Simulation summary

Crystal	Case	Functional	Remark	Result
wurtzite GaN	point defect Rh_Ga, net magnetization 2 μB (q = 0), 3 μB (q = -1)	HSE06 + one-dimensional multiphonon theory	from an extrapolated curve; other routes probably dominate; depends on where the coupling is taken; such values missed their lab check badly, and real capture can be far faster	direct multiphonon capture cross-section at 300 K (hole capture at charge -1) 1.8e-21 cm²; direct multiphonon capture cross-section at 150 K (hole capture at charge -1) 4.9e-22 cm²; direct multiphonon capture cross-section at 450 K (hole capture at charge -1) 1.1e-20 cm²; direct multiphonon capture coefficient at 300 K (hole capture at charge -1) 1.8e-14 cm³/s; activation energy of the capture cross-section near 300 K (hole capture at charge -1) 0.09 eV
Au adatom on Au-terminated fluorite AuAl2(100)	without reconstruction, thermodynamically most stable termination	PBEsol	the same calculation in r2SCAN missed its lab check on pure metals' adatoms; its lowest form is Al vacancy plus Al adatom plus Au adatom; this ideal face wouldn't be stable in equilibrium	migration barrier 1.12 eV; migration barrier counted from the lowest metastable state on its path 1.00 eV